Calculated properties

## triclinic TaTi3O8 [P1]
r2SCAN+U results
net spin moment: 0.0 μ_B/atom